DFT results

the reaction CH2C(O)O* → CHC(O)O* + H* on Ru(10-15) by RPBE//rev-vdW-DF2 (remark: not checked against measurements) → reaction energy relative to isolated adsorbed species, without coadsorbate interactions 0.32 eV
*MoO₂I₂ → *MoOI₂ + *O over Mo(110) by r²SCAN+rVV10//rev-vdW-DF2 (remark: this method puts whole depositions too far uphill) → reaction energy relative to isolated adsorbed species, without coadsorbate interactions -0.24 eV